First-principles data

Calculations on the gas-phase dissociative ionization e⁻ + IrMe3 → IrMe2⁺ + CH3 + 2 e⁻ with CCSD(T)//ωB97X-D3(BJ) (remark: not checked against measurements; includes a large, rough spin-orbit shift) yield a thermochemical threshold at 0 K of 10.65 eV.
With PBE0-D3(BJ)//ωB97X-D3(BJ), we obtain for the gas-phase dissociative electron attachment e⁻ + ZnEt(iPr) → Zn(iPr)⁻ + C2H5 (remark: not checked against measurements) a thermochemical threshold at 0 K of 1.86 eV.
With CCSD(T)//ωB97X-D3(BJ), we obtain for the ionizing collision of an electron with a free SiFClI molecule producing SiFCl + I⁺ + 2e (remark: not checked against measurements) a thermochemical threshold at 0 K of 11.45 eV.
With CCSD(T)//ωB97X-D3(BJ), we obtain for the gas-phase dissociative electron attachment e⁻ + SnCl(NMe2) → SnCl + NMe2⁻ (remark: not checked against measurements) a thermochemical threshold at 0 K of 2.37 eV.
Calculations on the gas-phase dissociative electron attachment e⁻ + Ir(OMe)3 → Ir(OMe)2 + OCH3⁻ with ωB97M-V//ωB97X-D3(BJ) (remark: not checked against measurements; a ground state's spin is unsure) yield a thermochemical threshold at 0 K of 1.21 eV.
With PBE0-D3(BJ)//ωB97X-D3(BJ), we obtain for the gas-phase dissociative electron attachment e⁻ + Co(SiH3)(CO)2 → Co(CO)2 + SiH3⁻ (remark: not checked against measurements; the double hybrid and the other functionals disagree; a ground state's spin is unsure) a thermochemical threshold at 0 K of 0.61 eV.
With PBE0-D3(BJ)//ωB97X-D3(BJ), we obtain for the process e⁻ + SbBr2(NH2) → SbBr2⁻ + NH2 (DEA, gas phase) (remark: not checked against measurements; a ground state's spin is unsure) a thermochemical threshold at 0 K of 0.73 eV.
Calculations on the gas-phase dissociative ionization e⁻ + Ir(thd)(CO) → Ir(thd) + CO⁺ + 2 e⁻ (thd: 2,2,6,6-tetramethyl-3,5-heptanedionato) with PBE0-D3(BJ)//ωB97X-D3(BJ) (remark: not checked against measurements) yield a thermochemical threshold at 0 K of 17.25 eV.
With PBE0-D3(BJ)//ωB97X-D3(BJ), we obtain for the gas-phase dissociative electron attachment e⁻ + Te(vinyl) → Te + C2H3⁻ (remark: not checked against measurements) a thermochemical threshold at 0 K of 2.18 eV.
With r2SCAN-D4//ωB97X-D3(BJ), we obtain for the reaction ZrHCl(g) + e⁻ → ZrH⁺(g) + Cl(g) + 2e⁻ (remark: not checked against measurements) a thermochemical threshold at 0 K of 11.97 eV.
Calculations on the gas-phase reaction e + MoBr(CO)4 → CO⁺ + MoBr(CO)3 + 2e with B2GP-PLYP-D3(BJ)//ωB97X-D3(BJ) (remark: not checked against measurements) yield a thermochemical threshold at 0 K of 15.15 eV.
Calculations on the gas-phase dissociative ionization e⁻ + AlMe2(OMe) → AlMe2 + OCH3⁺ (rearranged) + 2 e⁻ with ωB97M-V//ωB97X-D3(BJ) (remark: not checked against measurements) yield a thermochemical threshold at 0 K of 12.21 eV.
Calculations on gas-phase dissociative attachment (e + P(SH) → SH + P⁻) with r2SCAN-D4//ωB97X-D3(BJ) (remark: not checked against measurements; a ground state's spin is unsure) yield a thermochemical threshold at 0 K of 2.08 eV.
With r2SCAN-D4//ωB97X-D3(BJ), we obtain for the gas-phase dissociative electron attachment e⁻ + W(NtBu)(NMe2)2 → W(NtBu)(NMe2)⁻ + NMe2 (remark: not checked against measurements; a ground state's spin is unsure) a thermochemical threshold at 0 K of 3.05 eV.
Calculations on the gas-phase dissociative ionization e⁻ + SbH2Ph → SbH2⁺ + Ph + 2 e⁻ with r2SCAN-D4//ωB97X-D3(BJ) (remark: not checked against measurements) yield a thermochemical threshold at 0 K of 11.43 eV.
With PBE0-D3(BJ)//ωB97X-D3(BJ), we obtain for the gas-phase ion-pair formation e⁻ + TiMeCl → TiMe⁺ + Cl⁻ + e⁻ (remark: not checked against measurements) a thermochemical threshold at 0 K of 7.79 eV.